Simulation summary

Q: What does WC give for the (010) surface of In3AsSb2 (space group Cmc21) (9.3 Å film)?
A: The DOS near E$_{F}$ (about ±0.2 eV) is 0.374 states/eV per atom.

Q: What does HSE06+D3 give for ZrNAt (space group Pmmn)?
A: The computed energy gap is 1.59 eV.

Q: What does optB88-vdW give for Ga$_{2}$CuAuAg (space group Fmm2, #42) (remark: doubtful: it includes the strain energy of another functional's geometry)?
A: The Ag$_{2}$CuGa$_{2}$–Au$_{2}$CuGa$_{2}$ mixing energy (I4mm endmembers as reference) is -14.08 meV/atom.

Q: What does r2SCAN+rVV10 give for a bromine-for-selenium substitution (3-fold site) in Sb$_{8}$Se$_{3}$ (space group C2/m, #12) (1 in 9) (remark: doubtful: it includes the strain energy of another functional's geometry)?
A: The ΔE$_{sub}$ is -0.06 eV.